According to DFT (r2SCAN), intermetallic CaRhBi in Pnma has a formation energy of -0.65 eV per atom.
According to DFT (r2SCAN), intermetallic TaRhGa in P63/mmc has a formation energy of -0.56 eV per atom.
According to DFT (r2SCAN), pyrochlore In2Ir2O7 has a formation energy of -1.32 eV per atom.
According to r2SCAN+rVV10, barium magnesium sulfide (BaMg2S3) in C2/m has a formation energy of -1.88 eV per atom.